Calculated properties

## loss of one I atom from adsorbed MoI₃ to the Mo(111) surface, leaving MoI₂* and I*
optB88-vdW//rev-vdW-DF2 results
remark: the same calculation in rev-vdW-DF2 missed its lab check
activation energy from the adsorbed reactant: 0.32 eV